Calculated properties

We ran r2SCAN+rVV10 on acetic acid adsorbed on fluorinated monoclinic ZrO2(-111), with 18.0 F per nm² (coverage 0.75 per nm², intact) (remark: the surface is metastable, as it has a lower form; a bond of the surface opens) and found that its Bader net charge on the adsorbed molecule or its fragments is 0.10 e and its vacuum level shift upon adsorption is -0.73 eV.

We ran rev-vdW-DF2 on Al(C2H5)3 adsorbed on Al-terminated θ-CuAl2(001) precovered with 15.7 Al per nm² (1.46 nm² cell) and found that its net adsorbate charge (Bader partitioning of the electron density) is -0.29 e, its adsorption-induced work function shift Δφ is -0.26 eV and its highest harmonic vibrational frequency of the adsorbate is 3010 cm-1.

We ran rev-vdW-DF2 on Al(C2H5)3 adsorbed on Al/Ni-terminated NiAl(110) precovered with 2.1 CH2CHCH2 per nm² (0.94 nm² cell) and found that its net adsorbate charge (Bader partitioning of the electron density) is -0.14 e, its adsorption-induced work function shift Δφ is 0.42 eV and its highest harmonic vibrational frequency of the adsorbate is 2987 cm-1.

When cyclo[C(CH3)CH2CH2CHCH] adsorbed on Rh(111) is calculated with rev-vdW-DF2, the net adsorbate charge (Bader partitioning of the electron density) is -0.07 e, the work-function difference between the surface with and without the adsorbate, one adsorbate per 1.01 nm² is -1.05 eV and the highest harmonic vibrational frequency of the adsorbate is 3012 cm-1.

We ran r2SCAN+rVV10 on C$_2$F$_4$-adsorbed hydroxylated α-Al$_2$O$_3$ (0001) surface, 15.3 bridging OH groups/nm² (not dissociated, surface concentration 0.73E14 cm-2) and found that its Bader net charge on the adsorbed molecule or its fragments is -0.03 e and its vacuum level shift upon adsorption is 0.21 eV.

We ran r2SCAN+rVV10 on HfCp(NMe2)3 adsorbed on Si0.5Ge0.5(100)-(2×1), with one Cl on each dimer atom (not dissociated, surface concentration 0.82E14 cm-2) (remark: the gap nearly closes, so it's sensitive to the cell and method; one random arrangement of the alloy) and found that its Bader net charge on the adsorbed molecule or its fragments is 0.08 e and its vacuum level shift upon adsorption is -0.31 eV.

When Ru(PF$_3$) adsorbate on Ru/Si-terminated RuSi(110) in the CsCl structure is calculated with rev-vdW-DF2, the net adsorbate charge (Bader partitioning of the electron density) is -0.72 e, the work-function difference between the surface with and without the adsorbate, one adsorbate per 0.97 nm² is 0.29 eV and the highest harmonic vibrational frequency of the adsorbate is 797 cm-1.

We ran rev-vdW-DF2 on atomic carbon adsorbed on ruthenium (0001) with iodine preadsorbed at 5.9 atoms/nm² (supercell area of 1.02 nm²) and found that its net adsorbate charge (Bader partitioning of the electron density) is -0.59 e, its adsorption-induced work function shift Δφ is 0.16 eV and its highest harmonic vibrational frequency of the adsorbate is 625 cm-1.

When adsorbed CH$_2$ on Mo(110) is calculated with rev-vdW-DF2, the net adsorbate charge (Bader partitioning of the electron density) is -0.79 e, the work-function difference between the surface with and without the adsorbate, one adsorbate per 1.12 nm² is -0.21 eV and the highest harmonic vibrational frequency of the adsorbate is 2936 cm-1.

We ran rev-vdW-DF2 on CHNH adsorbed on Cu(111) and found that its net adsorbate charge (Bader partitioning of the electron density) is -0.40 e, its work-function difference between the surface with and without the adsorbate, one adsorbate per 0.9 nm² is -0.73 eV and its highest harmonic vibrational frequency of the adsorbate is 3287 cm-1.

When SiCl adsorbed on Si-terminated CoSi2(111) is calculated with rev-vdW-DF2, the net adsorbate charge (Bader partitioning of the electron density) is 0.12 e, the work-function difference between the surface with and without the adsorbate, one adsorbate per 1.12 nm² is 0.06 eV and the highest harmonic vibrational frequency of the adsorbate is 519 cm-1.

When N,N'-dimethylacetamidine adsorbed on α-cristobalite SiO2(101) with 4.9 single silanols per nm² (coverage 0.61 per nm², intact) is calculated with r2SCAN+rVV10 (remark: at best metastable, as a reacted form is lower in r2SCAN+rVV10), the Bader net charge on the adsorbed molecule or its fragments is 0.13 e and the vacuum level shift upon adsorption is -0.40 eV.

We ran rev-vdW-DF2 on Mo(CH$_3$NCH$_2$)(ads) on β-Mo$_2$N(001) (Mo/N-term.) and found that its net adsorbate charge (Bader partitioning of the electron density) is -0.31 e, its work-function difference between the surface with and without the adsorbate, one adsorbate per 1.08 nm² is -0.37 eV and its highest harmonic vibrational frequency of the adsorbate is 2998 cm-1.

We ran r2SCAN+rVV10 on O$_2$ adsorbed on germanium (100)-(2×1) terminated with one Cl per dimer atom (not dissociated, surface concentration 0.78E14 cm-2) (remark: distant slab atoms move, so it may depend on the cell's size; at best metastable, as a reacted form is lower in r2SCAN+rVV10; a bond of the surface opens) and found that its Bader net charge on the adsorbed molecule or its fragments is -1.29 e, its vacuum level shift upon adsorption is 0.03 eV and its adsorbate spin magnetic moment from Hirshfeld partitioning (absolute value) is 0.00 Bohr magnetons.

When IrF6 adsorbed on Ir(111) precovered with 7.8 Si per nm² (1.03 nm² cell) is calculated with rev-vdW-DF2 (remark: the surface itself rearranges; an adsorbed state may be short-lived; it may split as it lands), the net adsorbate charge (Bader partitioning of the electron density) is -2.49 e, the adsorption-induced work function shift Δφ is 1.44 eV and the highest harmonic vibrational frequency of the adsorbate is 641 cm-1.

We ran rev-vdW-DF2 on chain-C6 adsorbed on Si-terminated C54-TiSi2(111) (chain-C6: a chain of bare carbon atoms) (remark: the surface itself rearranges) and found that its net adsorbate charge (Bader partitioning of the electron density) is -5.93 e, its work-function difference between the surface with and without the adsorbate, one adsorbate per 1.36 nm² is 0.12 eV and its highest harmonic vibrational frequency of the adsorbate is 1214 cm-1.

We ran r2SCAN+rVV10 on adsorbed MoF$_6$ on β-Si$_3$N$_4$(0001) with surface densities of 6.0 nm⁻² OH and 6.0 nm⁻² NH (not dissociated, surface concentration 0.67E14 cm-2) (remark: the surface is metastable, as it has a lower form; a bond of the surface opens) and found that its Bader net charge on the adsorbed molecule or its fragments is -0.42 e and its vacuum level shift upon adsorption is 0.46 eV.

When AlMe3 adsorbed on Si(100)-(2×1), with one H on each dimer atom (coverage 0.85 per nm², intact) is calculated with r2SCAN+rVV10, the Bader net charge on the adsorbed molecule or its fragments is 0.00 e and the vacuum level shift upon adsorption is 0.24 eV.

We ran rev-vdW-DF2 on OH on Hf/N-terminated HfN(100) (remark: the program warned about an electronic state) and found that its net adsorbate charge (Bader partitioning of the electron density) is -0.68 e, its work-function difference between the surface with and without the adsorbate, one adsorbate per 1.03 nm² is 0.07 eV and its highest harmonic vibrational frequency of the adsorbate is 3796 cm-1.

When SiHF$_2$ adsorbed on the (10$\bar{1}$2) facet of NbSi$_2$ with Si as the terminating layer is calculated with rev-vdW-DF2, the net adsorbate charge (Bader partitioning of the electron density) is -0.52 e, the work-function difference between the surface with and without the adsorbate, one adsorbate per 1.53 nm² is 0.27 eV and the highest harmonic vibrational frequency of the adsorbate is 1486 cm-1.

When the NH$_3$/monoclinic HfO$_2$(001) adsorption system, bare surface (not dissociated, surface concentration 0.95E14 cm-2) is calculated with r2SCAN+rVV10 (remark: the surface is metastable, as it has a lower form), the Bader net charge on the adsorbed molecule or its fragments is 0.07 e and the vacuum level shift upon adsorption is -0.76 eV.

When adsorbed SiF$_2$N(CH$_3$)$_2$ on the Mo–Si-terminated t-MoSi$_2$(110) surface (t = tetragonal) is calculated with rev-vdW-DF2, the net adsorbate charge (Bader partitioning of the electron density) is -0.50 e, the work-function difference between the surface with and without the adsorbate, one adsorbate per 1.25 nm² is -0.05 eV and the highest harmonic vibrational frequency of the adsorbate is 3018 cm-1.

We ran r2SCAN+rVV10 on AlMe2Cl adsorbed on AlN(10-10), with one OH on each top Al and one H on each top N (not dissociated, surface concentration 1.08E14 cm-2) (remark: the surface is metastable, as it has a lower form) and found that its Bader net charge on the adsorbed molecule or its fragments is 0.02 e and its vacuum level shift upon adsorption is 0.78 eV.

We ran rev-vdW-DF2 on SiH adsorbed on Si-terminated ZrSi2(021) (axes c < a < b) and found that its net adsorbate charge (Bader partitioning of the electron density) is -0.32 e, its work-function difference between the surface with and without the adsorbate, one adsorbate per 0.92 nm² is -0.17 eV and its highest harmonic vibrational frequency of the adsorbate is 2124 cm-1.

When RuCp2 adsorbed on bare β-Ga2O3(010) (coverage 0.73 per nm², intact) is calculated with r2SCAN+rVV10 (remark: the surface is metastable, as it has a lower form), the Bader net charge on the adsorbed molecule or its fragments is 0.28 e and the vacuum level shift upon adsorption is -1.39 eV.